Computed values

amorphous In-Ga oxide (In:Ga = 2:1), O atom (neighbours Ga at 1.81 Å (which has 4 O), Ga at 1.90 Å (4 O), In at 2.13 Å (6 O); 3.4 Å from the defect) at an O vacancy (charge 0; the missing O was bonded to 1 In and 2 Ga; nearest metals In at 1.5 Å, Ga at 1.9 Å, In at 3.2 Å, Ga at 3.2 Å and Ga at 3.4 Å) by LAK ΔSCF on r²SCAN geometries (remark: not checked against measurements; a learned potential made the glass; includes a lasting rearrangement of the glass) → O 1s chemical shift in binding energy, referenced to the average of all O sites in the defect-free film 0.30 eV
amorphous Ga-Zn oxide (Ga:Zn = 2:1), O atom (bonded to 2 Ga and 1 Zn; 2.75 Å from the defect) (the higher in coupling of 2 such) at an O vacancy (charge 0; the missing O was bonded to 3 Ga; nearest metals Ga at 1.4 Å, Ga at 1.6 Å, Ga at 2.0 Å, Zn at 3.4 Å and Ga at 3.5 Å) by LAK on r²SCAN geometries (remark: such values missed their lab check; a learned potential made the glass) → nuclear quadrupole coupling constant C_Q of ¹⁷O 5.16 MHz
Al(CH3CH(CH2)CH3)2(Me-amd) adsorbed on Al-terminated NiAl(100), Me-amd: N,N'-dimethylacetamidinate by RPBE//rev-vdW-DF2 (remark: the same calculation in rev-vdW-DF2 missed its lab check; some starts fell apart, so it may be short-lived) → binding energy to the surface (negative if bound) -0.69 eV, formation energy relative to Al(s), CH4(g), NH3(g) and H2(g) 10.14 eV
tetragonal (P42/nmc) HfO2 co-doped with 6.25 at.% Y and 6.25 at.% Nb (cation basis), -2% biaxial strain relative to the polar phase's (001) plane, lowest-energy orientation for this phase, one Hf28Y2Nb2O64 SQS cell by r2SCAN (remark: the same calculation in r2SCAN+rVV10 missed its lab check; the tetragonal cell is distorted, and is tetragonal only on average) → total energy relative to the ferroelectric orthorhombic (Pca2_1) film 30.7 meV per formula unit
hexagonal La2O3, carbon-for-lanthanum substitution, total magnetic moment 1 μB for q = -4 and 0 μB for q = -5 by r2SCAN (remark: the same atoms are lower as another defect; an unsure charge correction; the host also self-traps holes; such values missed their lab check) → full width at half maximum of the emission band at 0 K for hole capture at charge -5 0.41 eV
indium gallium oxide (amorphous, 1 In per 5 Ga), Ga atom (bonded to 4 O at 1.81 to 1.92 Å), quenched, defect-free, sample ID 7 by LAK on r²SCAN geometries (remark: such values missed their lab check; a learned potential made the glass) → C_Q(⁷¹Ga) 17.6 MHz
α-quartz SiO2, nitrogen-for-oxygen substitution next to a zirconium-for-silicon substitution, charge +2, spin 1/2, about C1 symmetry, nucleus: O with 1 Si at 1.63 Å and 1 Zr at 1.91 Å, 2.76 Å from the atom with the most spin by r²SCAN on HSE06 geometries (remark: in a test radical the isotropic part was over 25% off the all-electron value) → ¹⁷O isotropic hyperfine coupling constant -6.76 MHz, ¹⁷O anisotropic HFCC A_aniso (A∥ = A_iso + 2A_aniso) -3.73 MHz
InGaZnO4 (space group P2/m), tin-for-gallium substitution next to a fluorine interstitial defect, cation-ordered structure, total magnetic moment 1 μB for q = +1 and 0 μB for q = 0 by HISS (remark: such values missed their lab check) → vertical emission energy for recombination of a conduction band electron with the defect in charge state +1 0.87 eV, vertical excitation energy from the VBM to the defect level, initial charge state +1 3.17 eV
reaction Cu(cyclo[CH2CH2CHCHCH2CHCHCH])(hfac)* → Cu(hfac)* + cyclo[CH2CH2CHCHCH2CHCHCH]* on Al/Cu-terminated η2-CuAl(001) (axes b < c < a), hfac: hexafluoroacetylacetonate by r²SCAN+rVV10//rev-vdW-DF2 (remark: the same calculation in rev-vdW-DF2 missed its lab check; close to its periodic image, so may depend on the cell's size; no saddle, and the path may rise further) → proposed-path barrier height above the adsorbed initial state 0.27 eV
wurtzite GaN, scandium-for-gallium substitution next to the nitrogen vacancy, charge +2, spin 1/2, about Cs symmetry, nucleus: Ga with 4 N at 1.93 to 2.00 Å, 5.52 Å from the atom with the most spin, mean of 2 alike by DD-PBE0 on HSE06 geometries (remark: rough, as it's sensitive to the k-mesh; the isotropic part lacks core polarization) → isotropic hf interaction constant a of ⁶⁹Ga 28.1 MHz, axial hyperfine coupling constant b of ⁶⁹Ga (with A∥ = a + 2b) 2.10 MHz
CoCl2(10-14) with one added CoCl2 unit, reaction Co(PEt3)* + PEt3(g) → Co(PEt3)2* at the added Co atom (originally bonded to 4 Cl), simulation cell with a 1.49 nm² cross-section parallel to the surface by rev-vdW-DF2//r²SCAN+rVV10 (remark: not checked against measurements; another spin state is close in energy) → energy of reaction for ligand uptake -1.25 eV
Ir (space group Fm-3m), (111) cleavage with H occupying interstitial sites on the fracture plane, Γ_H = 5.21 nm⁻² (1 per 3 primitive 2D cells), cell charge q = 0, cleaved between atomic planes spaced by 2.22 Å by r2SCAN → rigid-body separation energy E_sep at a crack opening of 0.25 Å 0.457 J/m^2, rigid-body separation energy E_sep at a crack opening of 0.45 Å 1.126 J/m^2, rigid-body separation energy E_sep at a crack opening of 0.65 Å 1.781 J/m^2, rigid-body separation energy E_sep at a crack opening of 0.9 Å 2.447 J/m^2, rigid-body separation energy E_sep at a crack opening of 1.4 Å 3.255 J/m^2, rigid-body separation energy E_sep at a crack opening of 2.2 Å 3.735 J/m^2